First-principles data

The reaction Hf-N + H2O → Hf-OH + H-N of one molecule with one Hf-N bond in amorphous Hf2Si2O5N2 (at one 2.17 Å bond picked as typical, with the attacked Hf bonded to 3 N and 5 O, and the leaving N to 1 Si and 3 Hf at angles of 90°, 109° and 125° to the bond, in the product) was studied in r²SCAN+rVV10 (remark: a learned potential made the glass; other bonds change too; the attacked bond doesn't fully break), where its d(Hf–N) between the attacked and leaving atoms equals 2.36 Å, its internuclear distance r between the attacked hafnium and the oxygen of the attacking molecule equals 2.23 Å, its separation of the migrating hydrogen from the molecule-derived oxygen equals 3.28 Å and its distance of the transferred hydrogen atom from the leaving nitrogen atom equals 1.04 Å.